{"formula": "CrB-type NbB", "xc": "r2SCAN (VASP)", "remark": "not checked against measurements", "G/A (ballistic) across (111) [×10¹⁵ S/m²]": 0.494, "ballistic conductance per area, mean over all planes [×10¹⁵ S/m²]": 0.523}
{"formula": "bare W(110) slab", "case": "C atom (in C4H4; bonded to H and C, and to 2 W of the surface) of reacted thiophene (split into C4H4 (on W) and S (on W)), coverage 0.88 per nm²", "xc": "r2SCAN ΔSCF on r2SCAN+rVV10 geometries", "remark": "not checked against measurements; other products may be lower", "core-level C 1s binding-energy shift (relative to C bonded to H, C and S in gaseous thiophene, after adding the adsorbate-free surface's work function) [eV]": -2.96, "initial-state part of the C 1s shift (relative to C bonded to H, C and S in gaseous thiophene, after adding the adsorbate-free surface's work function) [eV]": 0.12, "final-state (screening) part of the C 1s shift (relative to C bonded to H, C and S in gaseous thiophene, after adding the adsorbate-free surface's work function) [eV]": -3.08}
{"formula": "hydroxylated monoclinic HfO₂(001), with 7.6 bridging OH per nm², after replacing 5.7 OH per nm² by F", "case": "1.05 nm² cell", "xc": "r2SCAN+rVV10", "remark": "from a provisional projection", "bond-averaged F-Hf ICOHP for added F atoms with Hf coordination number 2 [eV]": -3.99, "ICOBI-derived mean bond order of F–Hf bonds formed by added F having 2 Hf in the first coordination shell": 0.40}
{"formula": "N on Se's site in free-standing monolayer GeSe (puckered)", "xc": "rev-vdW-DF2", "remark": "a carrier spreads over the cell; a lower bound, as the guest's own compounds aren't counted; not checked against measurements", "formation energy in charge state 0, Ge-rich conditions, with N in equilibrium with N₂ gas [eV]": 1.35, "formation energy in charge state 0, Se-rich conditions, with N in equilibrium with N₂ gas [eV]": 1.64}
{"formula": "freestanding Hf₀.₅Zr₀.₅O₂ membrane with (100) faces and 2 cation layers, derived from the monoclinic P21/c polymorph", "case": "Hf and Zr in alternate planes, bare", "xc": "r2SCAN+rVV10", "remark": "not checked against measurements", "average bond length in cation layer 1 from the surface (averaged over both surfaces) [Å]": 2.069}
{"formula": "O(2×2)/Ru(0001) surface with hcp-site O at 1/4 ML coverage", "case": "C atom (in C5CrO5; bonded to O and Cr; one of 3 alike) of reacted Cr(CO)6 (split into C5CrO5 (on Ru) and CO (on Ru)), coverage 0.99 per nm²", "xc": "RPBE ΔSCF on r2SCAN+rVV10 geometries", "remark": "its lab check passed, but had no case like this; other products may be lower", "C 1s binding energy (referenced to the Fermi level, calibrated to one measured line) [eV]": 285.62}
{"formula": "SiClCH₃ adsorbed on CoSi(100) exposing both Co and Si atoms", "xc": "rev-vdW-DF2", "remark": "this method missed its lab check", "ΔEf [CH₄(g)/SiH₄(g)/HCl(g)/H₂(g) reference] [eV]": -1.65}
{"formula": "surface reaction SiH₂Cl₂* → SiH₂Cl* + Cl* on the Ni-terminated δ-Ni₂Si(100) surface (axes b < a < c)", "xc": "harmonic transition-state theory on optB88-vdW//rev-vdW-DF2", "remark": "the same calculation in rev-vdW-DF2 missed its lab check on barriers; it probably has a faster way to split", "200 °C forward rate constant, log10(k/s⁻¹)": 6.6, "300 °C forward rate constant, log10(k/s⁻¹)": 7.6, "400 °C forward rate constant, log10(k/s⁻¹)": 8.4, "log10 of the reverse reaction rate per site in s⁻¹ at unit coverages and 300 °C": 4.2, "log₁₀ of the surface reaction probability per collision from the gas phase at 300 °C": 0.0}
{"formula": "Cu(111) (clean surface)", "case": "reaction [C4H9S]* + AlCl3 → Cl* + [C4H9S]AlCl2 at a full inhibitor layer of butanethiol (bound by BuSH → C4H9S* + ½ H2; 6.1 per nm²), 1.48 nm² cell, gas at 10 Pa", "xc": "transition-state theory on r2SCAN+rVV10", "remark": "not checked against measurements; with estimated vibrations", "log10(net TOF / s⁻¹) at 150 °C, without competing reactions": -19.5, "log10(net TOF / s⁻¹) at 250 °C, without competing reactions": -15.7, "log10(net TOF / s⁻¹) at 350 °C, without competing reactions": -13.0}
{"formula": "coherent interface of W(001) with TiN(001)", "case": "matched at 1:1 surface cells, rotated by 0°, TiN strained by 5.9% and 5.9%", "xc": "r2SCAN", "remark": "not checked against measurements; an idealized interface; the partner is strained, as a thick film wouldn't be; a lower structure may exist", "cleavage energy within the W, with the interfacial W layer remaining attached [J/m^2]": 8.36}
{"formula": "aqueous cleavage of the B-O bond of B(OH)2-OPO(OH)2 (a cluster model of borophosphosilicate glass) by F⁻", "case": "3 further explicit waters, etchant at 1 mol/L, associative path", "xc": "r2SCAN-D4/SMD//B3LYP-D4", "remark": "this method missed its lab check", "G_rel of the reactant complex (RC) at 25 °C, with the infinitely separated reactants set to zero [kJ/mol]": -41.2, "free energy of TS1 (B–F formation with H transfer) relative to the isolated reactants at 25 °C [kJ/mol]": -10.3, "ΔG(separated reactants → intermediate adduct) at 25 °C [kJ/mol]": -47.1, "ΔG(isolated reactants → transition state 2) for cleavage of the B–O bond at 25 °C [kJ/mol]": -13.4, "free energy of the product complex with respect to the isolated reactants at 25 °C [kJ/mol]": -49.6}
{"formula": "2H-MoSe2", "sg": "P63/mmc", "case": "Sn on Mo's site", "xc": "HSE06", "nearest-neighbour Sn–Se distance, charge state -2 [Å]": 2.62, "off-center distance of the Sn dopant, charge state -2 [Å]": 0.07}
{"formula": "gas-phase dissociative electron attachment e⁻ + OMCTS → C7H21O4Si4⁻ (SMILES C[Si]1O[Si](C)(C)O[Si](C)(C)O[Si](C)(C)O1) + CH3", "case": "parent molecule: octamethylcyclotetrasiloxane", "xc": "PBE0-D3(BJ)//ωB97X-D3(BJ)", "remark": "not checked against measurements", "thermochemical threshold at 0 K [eV]": 2.70}
{"formula": "amorphous indium gallium zinc oxide with an atomic ratio of In:Ga:Zn = 3:1:1", "case": "In atom (bonded to 6 O; 3.62 Å from the defect) at an O vacancy holding one H (charge -1; as H on metal; the missing O was bonded to 3 In and 1 Ga; nearest metals Ga at 1.4 Å, In at 2.0 Å, In at 2.5 Å, In at 3.6 Å and Ga at 3.9 Å)", "xc": "LAK on r2SCAN geometries", "remark": "such values missed their lab check, which had only other elements; a learned potential made the glass; metals trap two of the electrons, and in HSE06 such forms are almost never as stable as charge +1", "C_Q(¹¹⁵In) [MHz]": -108}
{"formula": "the aqueous oxidation of the Ge-Si bond of GeH(GeH3)2-SiH3 (a cluster model of SiGe) by HO2⁻", "case": "3 further explicit waters, etchant at 1 mol/L, multistep oxidation", "xc": "ωB97M-V/SMD//B3LYP-D4", "remark": "this method missed its lab check; the vibrations don't confirm a saddle", "ΔG(isolated reactants → transition state 2) for cleavage of the Ge–Si bond at 25 °C [kJ/mol]": 36.2}
{"formula": "OH-terminated amorphous Al₂O₃ (7.2 OH nm⁻²)", "case": "reaction [C4H9O3P]H* + HfCl4 → [C4H9O3P]HfCl3* + HCl at a full inhibitor layer of butylphosphonic acid (bound by BuPO3H2 + OH* → PC4H10O3* + H2O; 5.4 per nm²), less one molecule per cell,, 1.11 nm² cell, gas at 10 Pa", "xc": "transition-state theory on rev-vdW-DF2//r2SCAN+rVV10", "remark": "not checked against measurements; a chelated product may be lower; one patch of a glass that a learned potential made; the reference layer relaxed to a lower form; the slab has a lower form; with estimated vibrations", "decadic logarithm of the reverse reaction rate constant, k in s⁻¹, at 250 °C": 11.5}
{"formula": "Al₃YN₄", "sg": "Cm, no. 8", "case": "boron at the aluminum position, an ordered alloy, on the 2a site with 4 N neighbours at a mean 1.92 Å", "xc": "HSE06", "remark": "a charge may not be stable; the carriers may be the host's own; the host's gap may be too narrow", "transition level (4+/3+) above Ev [eV]": 0.08, "transition level (4+/3+) below Ec [eV]": 3.66}
{"formula": "ZrB2", "sg": "P6/mmm", "case": "AlB2-type structure, in shear on (10-11) along [-12-10], other stresses relaxed", "xc": "PBEsol", "τ_true(γ = 1.4%) [GPa]": 3.70, "τ_true(γ = 3.5%) [GPa]": 9.22, "τ_true(γ = 7%) [GPa]": 18.1, "τ_true(γ = 10.5%) [GPa]": 26.3, "τ_true(γ = 14%) [GPa]": 33.4, "τ_true(γ = 17.5%) [GPa]": 39.3}
{"formula": "cluster of 6 Ru atoms on a MoS₂ monolayer", "case": "lowest form found, unreacted with the surface", "xc": "rev-vdW-DF2", "remark": "the same calculation in r2SCAN+rVV10 missed its lab check; its magnetic state differs between methods", "Eb/n relative to isolated adatoms (positive = attractive) [eV]": 1.43, "E_(N−1) + E1 − EN (adsorbed clusters and isolated adatom) [eV]": 1.88, "formation energy per atom with respect to bulk metal [eV]": 2.54, "Eb = (E_slab + n E_atom − E_cluster/slab)/n [eV]": 4.62, "dissociation energy into adsorbed 3-atom and 3-atom clusters [eV]": 2.35}
{"formula": "CsCl-type RuAl(110)/12.7 C atoms per nm²/CsCl-type RuAl(110) junction", "case": "listed from the bottom up, close-packed rows parallel", "xc": "LAK + Landauer transport", "remark": "the same calculation in r2SCAN missed its lab check on sharp joins of pure metals; an idealized interface; a lower structure may exist", "specific resistance (resistance × area) [fΩ m²]": 2.85, "electron reflection coefficient R (mean) [%]": 79.4, "specific Landauer conductance (per unit area) [×10¹⁵ S/m²]": 0.2788}
{"formula": "insertion channel of the gas-phase SiCl₂ + MoOF₄ reaction leading to MoO(SiCl₂F)F₃", "xc": "PW6B95-D3(BJ)//ωB97X-D3(BJ)", "remark": "the same calculation in ωB97M-V missed its lab check on transition metals' reaction enthalpies", "reaction enthalpy ΔHr (298 K) [kJ/mol]": -179.8}
{"formula": "Mo(PF₃)₆* → Mo(PF₃)₅* + PF₃* on Mo(110)", "xc": "r2SCAN+rVV10//rev-vdW-DF2", "remark": "the same calculation in rev-vdW-DF2 missed its lab check; only an estimate, as no saddle converged; a reactant or product has no intact minimum; further bonds break past the saddle", "activation energy from the adsorbed reactant [eV]": 0.93, "transition-state energy referenced to the vapour-phase reactant [eV]": 0.27}
{"formula": "dimerized Si₀.₅Ge₀.₅(100) (2×1) with one Cl adsorbed on every dimer atom", "case": "recoil ejection of SiCl from the surface, kick along the outward normal to the group SiCl as a whole, which has 3 Si-Ge bonds to the surface and whose Si lies 2.03 Å below the highest atom, 1.22 nm² cell at 0 K", "xc": "r2SCAN", "remark": "not checked against measurements", "single-point removal energy of neutral SiCl with no geometry optimization [eV]": 5.61}
{"formula": "HfSiO4", "sg": "I41/amd", "case": "Al on Si's site next to P on Si's site, charge 0, Cs symmetry, atom: the defect's P, with 4 O as neighbours", "xc": "r2SCAN", "on-site force constant along the stiffest axis (all other atoms fixed) [eV/Å²]": 74.4, "middle eigenvalue of the on-site force-constant matrix with all other atoms held fixed [eV/Å²]": 57.2, "on-site force constant along the softest direction (all other atoms fixed) [eV/Å²]": 55.8}